CsCrN2 (Fd-3m) / HSE / theoretical band gap 0.00 eV
TaRhGe (Pnma) / HSE / theoretical band gap 0.00 eV
KVO2(IO3)2 (P21/c) / HSE / theoretical band gap 4.19 eV
CaV2O5 (Pmmn) / HSE / theoretical band gap 3.32 eV
WCrYO₆ (P-31c, No. 163) / HSE / theoretical band gap 3.72 eV
Ti3NbZn2 (P4/mmm) / r²SCAN / theoretical band gap 0.00 eV
Ir₆NiFe₂ (P4₂/mnm, No. 136) / HSE / theoretical band gap 0.00 eV
Y₆Te₃Se₂ (R-3m, No. 166) / HSE / theoretical band gap 0.00 eV